DFT results

* PtSe₂ [Pa3̄]: vdW-DF2 (remark: doubtful: it includes the strain energy of another functional's geometry) E − E(P21/c) 118.9 meV per atom
* Cs₂HfO₃ [Cmcm]: MACE-MPA-0 (machine-learned potential) E − E(P21/c) -69.43 meV per atom
* AuS [P63/mmc]: N12-SX (remark: doubtful: it includes the strain energy of another functional's geometry) E − E(P21/c) 519.7 meV per atom
* SiSe₂ [P3̄m1]: r²SCAN+rVV10 (remark: doubtful: it includes the strain energy of another functional's geometry) E − E(P21/c) 109.1 meV per atom
* SnSe2 [P63/mmc]: MACE-MPA-0 (machine-learned potential) (remark: doubtful: it includes the strain energy of another functional's geometry) E − E(P21/c) 172.9 meV per atom
* BF₂ [P4₂/mnm]: TM (remark: doubtful: it includes the strain energy of another functional's geometry) E − E(P21/c) 1203 meV per atom